r2SCAN, of the electrons alone, at long wavelengths run on cubic KTaO₃ (KTO) in Pm3̄m finished: index of refraction = 2.216, birefringence magnitude = 0.000; vs lab value: refractive index = 2.24 (cubic, single crystal, at 623 nm)
r2SCAN, of the electrons alone, at long wavelengths run on cubic K₂ZrMoO₆ (potassium zirconium molybdenum oxide) in Fm3̄m finished: index of refraction = 2.353, birefringence magnitude = 0.000
r2SCAN, of the electrons alone run on Au2Se in Pn-3m finished: index of refraction = 2.557, birefringence magnitude = 0.000
r2SCAN, of the electrons alone run on Rb2CuRhBr6 in R-3 finished: index of refraction = 3.057, birefringence magnitude = 0.004
r2SCAN, of the electrons alone, at long wavelengths run on triclinic V₄MoO₁₃ (vanadium molybdenum oxide) in P1 finished: index of refraction = 2.271, birefringence magnitude = 0.480
r2SCAN, of the electrons alone, at long wavelengths run on tetragonal LiV₂TcO₉ (lithium vanadium technetium oxide) in P4/n finished: index of refraction = 2.001, birefringence magnitude = 0.342
r2SCAN, of the electrons alone, at long wavelengths run on monoclinic Ba(N₃)₂ (barium azide) in C2/m finished: index of refraction = 1.650, birefringence magnitude = 0.490
r2SCAN, of the electrons alone, at long wavelengths run on cubic CdHfF₆ (cadmium hafnium fluoride) in Fm3̄m finished: index of refraction = 1.416, birefringence magnitude = 0.000